When Sc3HfN4 (Cmmm, no. 65) is calculated with GGA-PBEsol, the mean atomic volume is 11.2 Å3/atom.
We ran rVV10 on MoWSe2Te2 (P3m1, no. 156) and found that its mean atomic volume is 23.8 Å3/atom.